1. Cs2Co3FeTe4(010) slab (P1), another cut of the same face: r²SCAN (remark: may be polar) specific surface energy 0.27 J/m^2